Computed values

| formula | space group | method | remark | net magnetization [μB per atom] |
|---|---|---|---|---|
| Lu3CuBS6Cl | P63mc | r²SCANh | - | 0.00 |
| Fr2Ba2SbAs | Pmma | r²SCAN | - | 0.00 |
| AlSO2Cl3 | P-1 | r²SCAN+D4 | - | 0.00 |
| Lu2Pt2Sn | P4_2/mnm | r²SCAN | - | 0.00 |
| Mn4FeSb4 | Imm2 | r²SCAN | - | 1.91 |
| CaHg4F10 | R-3m | r²SCAN+rVV10 | - | 0.00 |
| MnNiAs | P4/nmm | r²SCAN | - | 0.00 |
| KNiO2 | C2/m | r²SCAN+rVV10 | the magnetic order is undecided | 0.25 |
| LiLaTi2O6 | R3 | r²SCAN | - | 0.00 |
| RbTlTe | P31m | r²SCAN+rVV10 | - | 0.00 |
| Cs5MnOS3 | P-1 | PBE | - | 0.00 |
| CoCrO3 | R-3 | PBE | - | 0.00 |
| Ac3AgHfS7 | P6_3 | HSE06 | - | 0.00 |
| Hg3O2Cl2 | P2_1/c | r²SCAN+D4 | - | 0.00 |
| TeO2 (tellurium(IV) oxide) | Fdd2 | r²SCAN | - | 0.00 |
| CuMn2NTe | P4/mmm | r²SCAN | - | 0.00 |
| SnAs2O7 | C2 | r²SCANh | - | 0.00 |
| Ta3Ni4Si4 | Immm | PBE | - | 0.00 |
| Ba2BN2H3 | P3m1 | r²SCAN | - | 0.00 |
| LiTlO | R-3m | r²SCAN+rVV10 | - | 0.00 |
| Ca2AuP2 | P4/mbm | r²SCAN | - | 0.00 |
| V4O7 | P21/c | r²SCAN+U | the magnetic order is undecided | 0.00 |
| ZrPtGa | Pnma | PBE | - | 0.00 |
| BaU2TiN5 | Immm | r²SCAN | - | 0.33 |
| NbIr3 | Pm-3m | r²SCAN | - | 0.00 |
| RbK3Cl5 | C2/m | r²SCAN | - | 0.00 |
| Mg2Hf3Zr2O12 | P-1 | PBE | - | 0.00 |
| HfZr5Rh3 | Fmmm | r²SCAN | - | 0.00 |
| Na3Rh7B6 | F222 | r²SCAN | - | 0.00 |
| MoAl5 | R-3c | PBE | - | 0.00 |
| FeRuI6 | P-31m | r²SCAN+U | - | 0.00 |
| ZrW4C5 | P6_3/mmc | PBE | - | 0.00 |